DFT results

crystal  space group  system  functional  result
NbNi  P4/nmm  -  r²SCAN+rVV10  DOS near E_F (about ±0.2 eV) 0.673 states/eV per atom; average v_F 3.704 10⁵ m/s
MoPt4  I4/m  -  PBEsol  DOS near E_F (about ±0.2 eV) 0.905 states/eV per atom; Voigt–Reuss–Hill shear modulus 127.7 GPa; modulus of elasticity (Hill average) 335.2 GPa; C11 447.9 GPa; C12 209.9 GPa; C13 234.0 GPa
Sr4CoCuAg2N2  I4/mmm  -  HSE06  DOS near E_F (about ±0.2 eV) 0.353 states/eV per atom; electron spin polarization in an energy window around E_F -17.91 %; largest local spin magnetic moment μ_spin 1.843 Bohr magnetons
Cr4N  Cmmm  pressure: 2.5 GPa  SCAN  DOS near E_F (about ±0.2 eV) 1.093 states/eV per atom
VGe2  P6_222  -  LDA  DOS near E_F (about ±0.2 eV) 0.617 states/eV per atom
NiSn  P213  -  BEEF-vdW  DOS near E_F (about ±0.2 eV) 0.482 states/eV per atom
A15 Nb3Pt  Pm-3n  -  HSE06  DOS near E_F (about ±0.2 eV) 1.032 states/eV per atom
V5Mo2  I4/mmm  -  HSE06  DOS near E_F (about ±0.2 eV) 0.928 states/eV per atom
TiZn3  P4/mmm  -  r²SCAN+SOC  DOS near E_F (about ±0.2 eV) 0.512 states/eV per atom
MgGdPtGe2  I-4m2  -  HSE06  DOS near E_F (about ±0.2 eV) 0.175 states/eV per atom; electron spin polarization in an energy window around E_F -11.12 %; largest local spin magnetic moment μ_spin 7.128 Bohr magnetons
BaSrNi2Si2  P4mm  -  r2SCAN  DOS near E_F (about ±0.2 eV) 0.598 states/eV per atom; Voigt–Reuss–Hill shear modulus 17.51 GPa; modulus of elasticity (Hill average) 43.35 GPa; C11 95.47 GPa; C12 -1.87 GPa; C13 12.97 GPa
HfFeGa5  P4/mmm  -  PBEsol  DOS near E_F (about ±0.2 eV) 0.379 states/eV per atom
InSn  P4/mmm  -  HSE06  DOS near E_F (about ±0.2 eV) 0.439 states/eV per atom; average v_F 12.18 10⁵ m/s
Sr2ZnCd3Sn2Si2  C2  constrained to the Sr2ZnCd3Ge2Si2 lattice  HSE06  DOS near E_F (about ±0.2 eV) 0.166 states/eV per atom
LaZrN2  R-3m  constrained to the YZrN2 lattice  r2SCAN  DOS near E_F (about ±0.2 eV) 0.224 states/eV per atom; average v_F 8.386 10⁵ m/s; Drude plasma energy ħω_p averaged over directions 5.848 eV; free-carrier plasma energy in the ab plane 5.572 eV; Drude plasma energy ħω_p along the c axis 6.364 eV; directionally averaged resistivity–mean free path product 12.74 10⁻¹⁶ Ω m²
HgInAt4  I-4  -  AM05  DOS near E_F (about ±0.2 eV) 0.497 states/eV per atom